Computed values

At the HISS level, one F atom replacing one O atom in amorphous In-Ga-Zn oxide (In:Ga:Zn atomic ratio 2:3:1) (relative to half a molecule each of F2 and O2, electron chemical potential at the CBM, O site with original nearest neighbours Ga at 1.85, 2.02 Å and In at 2.09 Å) (remark: a learned potential made the glass; not checked against measurements; one site in one model) shows a formation energy (charge +1) of -1.30 eV and a formation energy (charge -1) of 0.88 eV.
According to HSE06 ΔSCF on r²SCAN geometries, a Zn atom (with a share of the trapped electrons; neighbours O at 1.90 and 1.94 Å; nearest metal In at 2.61 Å; 2.83 Å from the defect) at an O vacancy holding one H (charge -1; as H on metal; the missing O was bonded to 1 Ga and 2 Zn; nearest metals Ga at 1.6 Å, Zn at 2.4 Å, Zn at 2.8 Å, Zn at 3.3 Å and Ga at 3.3 Å) in amorphous InGaZnO4 of low density (5.53 g/cm³) (remark: not checked against measurements; a learned potential made the glass; metals trap two of the electrons, and in HSE06 such forms are almost never as stable as charge +1; without the cell's charged background, about 0.2 eV higher per unit of positive charge) has a core-level Zn 2p binding-energy shift (relative to its element's mean in the defect-free film) of 0.44 eV.